When a 5-atom Bi cluster on bare β-Mo2N(001) (lowest form found, unreacted with the surface) is calculated with RPBE (remark: the same calculation in r2SCAN+rVV10 missed its lab check; a much lower form may have been missed), the energy per atom to break the cluster up completely into isolated adatoms on the surface is -0.38 eV, the cluster binding energy per atom with respect to atoms in vacuum (> 0 if bound) is 3.01 eV and the ΔE of fission into supported clusters of size 3 and 2 is 0.54 eV.
When the surface reaction HCOOH(ads) → COOH(ads) + H(ads) on Rh(211) precovered with 1.7 ethylcyclopentadienyl groups per nm² (1.78 nm² surface supercell) is calculated with rev-vdW-DF2 (remark: this method missed its lab check on clean surfaces' barriers; the clean surface's cell may differ in width), the change in apparent activation energy relative to the clean surface, both measured from the gas phase is 0.01 eV.
When the complex formed by aluminum on the gallium site and hafnium on the gallium site in beta-Ga2O3 (charge +1, on the Ga site with 6 O at 1.94 to 2.07 Å, atom: Al with 6 O at 1.86 to 2.04 Å, part of the defect) is calculated with r²SCAN, the ground-state Bader charge of Al is 2.53 e.
We ran binary-encounter-Bethe (BEB) theory on Hartree-Fock orbitals with an ωB97M-V threshold on gaseous YPhCl2 (name: dichloro(phenyl)yttrium) (remark: not checked against measurements) and found that its total ionization cross section at an incident electron energy of 10 eV is 0.214 Å², its total ionization cross section at an incident electron energy of 12 eV is 1.16 Å², its total ionization cross section at an incident electron energy of 15 eV is 4.03 Å², its total ionization cross section at an incident electron energy of 20 eV is 9.11 Å², its total ionization cross section at an incident electron energy of 30 eV is 15.9 Å² and its total ionization cross section at an incident electron energy of 50 eV is 21.5 Å².
When the gas-phase reaction MoCp2 + Si(OH)(NH2)3 → MoH(OSi(NH2)3)Cp2 (second reactant: a molecular model of a silanol on nitride; surface modeled: silicon nitride) is calculated with transition-state theory with Eckart tunneling on PBE0-D3(BJ)//ωB97X-D3(BJ) (remark: not checked against measurements; needs a change of spin, so may be far slower; another path, which needs no crossing of spins, may set the rate), the singlet-channel log₁₀[k∞(100 °C)/(cm³ molecule⁻¹ s⁻¹)] is -21.2, the singlet-channel log₁₀[k∞(200 °C)/(cm³ molecule⁻¹ s⁻¹)] is -20.2, the singlet-channel log₁₀[k∞(300 °C)/(cm³ molecule⁻¹ s⁻¹)] is -19.6 and the singlet-channel log₁₀[k∞(400 °C)/(cm³ molecule⁻¹ s⁻¹)] is -19.1.
We ran r2SCAN+rVV10 on Zn_5 adsorbed on pristine β-Si3N4(0001) (most stable isomer not lying flat on the surface) (remark: the surface is metastable, as it has a lower form) and found that its shortest Zn-Zn distance in the cluster is 2.44 Å, its shortest interatomic distance to N in the surface is 1.92 Å, its Bader net charge on the supported cluster (positive = electron-deficient) is 1.67 e, its μ_spin(cluster), Hirshfeld is 0.0 Bohr magnetons and its metal–support adhesion energy of the whole cluster, with the free cluster held in its adsorbed shape (positive if bound) is 8.93 eV.
When the reaction 1/2 H2(g) → H(surface) on GaN (10-10) surface, bare before adsorption, with 4.1 × 10¹⁴ H atoms/cm² adsorbed (surface unit cell of 0.99 nm²) is calculated with RPBE//r2SCAN+rVV10 (remark: not checked against measurements), the mean differential reaction energy over the range from zero to this coverage is -0.83 eV and the average ΔE of reaction over the coverage range from 2.0 per nm² to the present coverage is -0.89 eV.
We ran ωB97M-V//r2SCAN+rVV10 on the reaction Al* + 3 F* + NH3(g) → Al vacancy + AlF2(NH2)(g) + HF(g) at a top Al atom (originally bonded to 3 O and 3 F) on fluorinated alpha-Al2O3(0001), 15.3 F/nm² (surface unit cell of 1.37 nm²) (remark: r2SCAN+rVV10 missed its lab check on which materials etch) and found that its overall reaction energy, normalized per atom removed is 5.49 eV.
We ran r2SCAN+rVV10 on the reaction H2O → OH* + H* (dissociative adsorption) on W(110), with half a layer of O in threefold hollows (2×1) (1.13 nm² cell) and found that its Bader charge on the reacting W atom in the transition state is 0.39 e and its Bader charge on the reacting H atom in the transition state is 0.65 e.
We ran GGA-PBEsol on Sb_5 on clean InP(110) (adsorption only, no surface reaction) (remark: the same calculation in r2SCAN+rVV10 missed its lab check; the flat form isn't level) and found that its energy difference between heaped or upright and flat-lying structures (former minus latter) is -0.05 eV.
When the band of the O-H stretch of hydrogen-bonded OH bonded to three La (one mode per cell) at the reacting site after the step O-H* + MoO2Cl2 → O-MoO2Cl* + HCl on hydroxylated h-La2O3(0001) slab carrying 10.0 OH groups per nm² (1.2 nm² supercell) is calculated with GGA-PBEsol (remark: not checked against measurements; one of several forms of this termination; the product may have lower forms; rough, from few k-points), the total in-plane IR intensity per cell (both components added) is 390 km/mol.
We ran DD-PBE0 on HSE06 geometries on the complex formed by a substitutional gallium atom and manganese in an interstitial position in diamond cubic Si [Fd-3m, #227] (charge 0, spin 2, about Cs symmetry, nucleus: Mn with 9 Si at 2.45 to 2.80 Å and 1 Ga at 2.49 Å, part of the defect and with the most spin) and found that its spin-up minus spin-down electron count in the atom's Voronoi cell is 3.527 electrons.